{"formula": "Zr2W", "sg": "C2/m", "case": "on the lattice of Ti2W", "xc": "LDA", "N(E) within ~0.2 eV of E_F [states/eV per atom]": 1.114}
{"formula": "Si2Ge3C", "sg": "Cm", "xc": "HSE12s", "N(E) within ~0.2 eV of E_F [states/eV per atom]": 0.035}
{"formula": "Mg2LaCu", "sg": "F-43m, cubic", "xc": "WC", "N(E) within ~0.2 eV of E_F [states/eV per atom]": 0.500, "Fermi velocity averaged over the Fermi surface [10⁵ m/s]": 3.507}
{"formula": "Al5P3BiSb", "sg": "R3m, rhombohedral", "case": "[1-100]–[0001] shear strain: +1.8%", "xc": "r2SCAN+rVV10", "N(E) within ~0.2 eV of E_F [states/eV per atom]": 0.053}